Simulation summary

r²SCAN+rVV10 run on OSG (SiCOH) with one methyl group per Si atom (modeled as Si22C22O33H66), one CH4 molecule, guest stationary in the most stable position of one cell, its centre 2.64 Å from the nearest atom of the empty glass, nearest guest–host pair H–H at 2.31 Å (remark: the glass is a bond-switching model) finished: Bader charge of the molecule = -0.01 e, longest bond length in the molecule = 1.093 Å, largest displacement of an atom of the glass = 0.32 Å, strain energy of the glass = 0.02 eV
r²SCAN+rVV10 run on amorphous SiOCN with 11% H (modelled as Si40O40N18C10H14), one HF molecule, at one cell's bottleneck, centred 2.74 Å from the nearest atom of the undisturbed glass, closest contact H to O 2.33 Å, at the transition state (remark: the glass is a bond-switching model; for the intact gas, which may also react with the glass) finished: Bader charge of the molecule = -0.02 e, bond length in the molecule = 0.935 Å, largest displacement of an atom of the glass = 0.13 Å, strain energy of the glass = 0.02 eV
r²SCAN+rVV10 run on SiO2 in a low-density amorphous state, one H2 molecule, TS geometry at one supercell's bottleneck, ringed by 9 Si and 9 O atoms and centred 2.32 Å from the nearest atom of the empty host, with a closest H–O contact of 2.15 Å (remark: the glass is a bond-switching model) finished: Bader charge of the molecule = 0.00 e, bond length in the molecule = 0.741 Å, largest displacement of an atom of the glass = 0.24 Å, strain energy of the glass = 0.06 eV
r²SCAN+rVV10 run on amorphous Si28B24N54C8H10 cell representing SiBCN with 8 at.% H, one CO molecule, site of lowest insertion energy in one supercell, nearest atom of the unperturbed glass 3.24 Å from its center, tightest contact C–H 2.68 Å, thermal motion neglected (remark: the glass is a bond-switching model; for the intact gas, which may also react with the glass) finished: Bader charge of the molecule = -0.02 e, bond length in the molecule = 1.137 Å, largest displacement of an atom of the glass = 0.04 Å, strain energy of the glass = 0.00 eV
r²SCAN+rVV10 run on organosilicate glass (SiCOH) with 25% of the bridging O atoms replaced by CH2 (Si32C16O48H32 supercell), one H2 molecule, guest stationary in the most stable position of one cell, its centre 2.84 Å from the nearest atom of the empty glass, nearest guest–host pair H–H at 2.79 Å (remark: the glass is a bond-switching model) finished: Bader charge of the molecule = 0.00 e, bond length in the molecule = 0.746 Å, largest displacement of an atom of the glass = 0.06 Å, strain energy of the glass = 0.00 eV
r²SCAN+rVV10 run on P2O5-SiO2 glass with an atomic ratio Si:P of 8:1 (model composition Si32P4O74), one CO2 molecule, TS geometry at one supercell's bottleneck, ringed by 12 Si and 12 O atoms and centred 2.03 Å from the nearest atom of the empty host, with a closest C–O contact of 2.42 Å (remark: the glass is a bond-switching model) finished: Bader charge of the molecule = -0.03 e, longest bond length in the molecule = 1.169 Å, largest displacement of an atom of the glass = 0.50 Å, strain energy of the glass = 0.39 eV
r²SCAN+rVV10 run on hydrogenated amorphous silicon carbonitride (SiCN:H) with 39% H (modelled as Si36N22C28H54), one CO molecule, at one cell's lowest site, centred 2.79 Å from the nearest atom of the undisturbed glass, closest contact C to H 2.69 Å, at rest (remark: the glass is a bond-switching model; for the intact gas, which may also react with the glass) finished: Bader charge of the molecule = -0.02 e, bond length in the molecule = 1.137 Å, largest displacement of an atom of the glass = 0.05 Å, strain energy of the glass = 0.00 eV
r²SCAN+rVV10 run on FSG dielectric (SiOF) with [F] = 7 at.% (Si36F8O68), one triplet O2 molecule, site of lowest insertion energy in one supercell, nearest atom of the unperturbed glass 3.02 Å from its center, tightest contact O–F 2.91 Å, thermal motion neglected (remark: the glass is a bond-switching model; the search can miss sites where the gas takes an electron or reacts) finished: Bader charge of the molecule = -0.01 e, share of the free molecule's spin that stays on it = 1, bond length in the molecule = 1.225 Å, largest displacement of an atom of the glass = 0.06 Å, strain energy of the glass = 0.00 eV
r²SCAN+rVV10 run on BPSG (Si28B6P4O75 model, Si:B:P = 14:3:2), one H2 molecule, site of lowest insertion energy in one supercell, nearest atom of the unperturbed glass 3.06 Å from its center, tightest contact H–O 2.73 Å, thermal motion neglected (remark: the glass is a bond-switching model) finished: Bader charge of the molecule = 0.01 e, bond length in the molecule = 0.747 Å, largest displacement of an atom of the glass = 0.05 Å, strain energy of the glass = 0.00 eV
r²SCAN+rVV10 run on amorphous silicon oxycarbide with 9% C and no H (modelled as Si42C10O64), one triplet O2 molecule, at one cell's bottleneck, in a ring of 12 Si, 1 C and 11 O atoms, centred 2.94 Å from the nearest atom of the undisturbed glass, closest contact O to O 2.63 Å, at the transition state (remark: the glass is a bond-switching model; the search can miss sites where the gas takes an electron or reacts; the barrier is only a lower bound for its path) finished: Bader charge of the molecule = -0.03 e, share of the free molecule's spin that stays on it = 0.99, bond length in the molecule = 1.230 Å, largest displacement of an atom of the glass = 0.13 Å, strain energy of the glass = 0.05 eV
r²SCAN+rVV10 run on a-C:H (36 at.% H, C96H54), one CO2 molecule, site of lowest insertion energy in one supercell, nearest atom of the unperturbed glass 2.69 Å from its center, tightest contact O–H 2.46 Å, thermal motion neglected (remark: the glass is a bond-switching model; for the intact gas, which may also react with the glass) finished: Bader charge of the molecule = -0.04 e, longest bond length in the molecule = 1.170 Å, largest displacement of an atom of the glass = 0.06 Å, strain energy of the glass = 0.01 eV
r²SCAN+rVV10 run on amorphous carbon-doped silicon oxide (SiCOH) with a methyl/Si molar ratio of one third (represented by Si30C10O55H30), one N2 molecule, site of lowest insertion energy in one supercell, nearest atom of the unperturbed glass 2.64 Å from its center, tightest contact N–H 2.83 Å, thermal motion neglected (remark: the glass is a bond-switching model) finished: Bader charge of the molecule = 0.00 e, bond length in the molecule = 1.112 Å, largest displacement of an atom of the glass = 0.21 Å, strain energy of the glass = 0.01 eV
r²SCAN+rVV10 run on hydrogenated amorphous silicon carbonitride (SiCN:H) with 21% H (modelled as Si46N32C26H28), one Cl2 molecule, at one cell's lowest site, centred 2.22 Å from the nearest atom of the undisturbed glass, closest contact Cl to H 2.02 Å, at rest (remark: the glass is a bond-switching model; for the intact gas, which may also react with the glass; the gas is partly an ion, which semilocal DFT favours) finished: Bader charge of the molecule = -0.35 e, bond length in the molecule = 2.122 Å, largest displacement of an atom of the glass = 0.36 Å, strain energy of the glass = 0.30 eV
r²SCAN+rVV10 run on amorphous carbon-doped silicon oxide (SiCOH) with a methyl/Si molar ratio of two thirds (represented by Si27C18O45H54), one H2O molecule, transition-state geometry, bottleneck of one simulation cell, centered 2.19 Å from the nearest atom of the unperturbed host, shortest guest–host contact 2.23 Å (H···H) (remark: the glass is a bond-switching model; a lower path may be missing; the top is approximate, as no saddle converged) finished: Bader charge of the molecule = 0.00 e, longest bond length in the molecule = 0.967 Å, largest displacement of an atom of the glass = 0.30 Å, strain energy of the glass = 0.04 eV
r²SCAN+rVV10 run on InGaZnO4 (amorphous), one H2 molecule, TS, one cell's bottleneck, 2 Ga/1 In/1 Zn/4 O ring, center 1.75 Å from nearest pristine-glass atom, min. contact 1.88 Å (H–O) (remark: a learned potential made the glass; for the intact gas, which may also react with the glass; a lower path may be missing) finished: Bader charge of the molecule = -0.02 e, bond length in the molecule = 0.754 Å, largest displacement of an atom of the glass = 0.36 Å, strain energy of the glass = 0.41 eV
r²SCAN+rVV10 run on hydrogenated a-Si containing 10 atomic percent hydrogen (represented by H12Si108), one triplet O2 molecule, site of lowest insertion energy in one supercell, nearest atom of the unperturbed glass 2.22 Å from its center, tightest contact O–H 2.35 Å, thermal motion neglected (remark: a learned potential made the glass; the search can miss sites where the gas takes an electron or reacts; for the intact gas, which may also react with the glass) finished: Bader charge of the molecule = -0.19 e, share of the free molecule's spin that stays on it = 0.93, bond length in the molecule = 1.238 Å, largest displacement of an atom of the glass = 0.21 Å, strain energy of the glass = 0.05 eV
r²SCAN+rVV10 run on Si4O5N2 (amorphous), one Cl2 molecule, at the transition state in one cell's bottleneck window, ringed by 6 silicon, 1 nitrogen and 5 oxygen atoms, centered 1.95 Å from the nearest atom of the unperturbed matrix, closest approach 2.65 Å between chlorine and oxygen (remark: a learned potential made the glass; for the intact gas, which may also react with the glass) finished: Bader charge of the molecule = -0.01 e, bond length in the molecule = 2.003 Å, largest displacement of an atom of the glass = 0.60 Å, strain energy of the glass = 1.17 eV